## ZnSnO3 (zinc tin oxide) (space group C2/m)
rigid-ion Morse (force field) results
remark: without LO-TO splitting
highest zone-center phonon frequency: 786 cm-1

## CoNiSi (cobalt nickel silicide) (space group Pmn21), (100)-oriented surface, 5.5 Å film
r2SCAN meta-GGA results
density of states within about 0.2 eV of the Fermi level: 1.150 states/eV per atom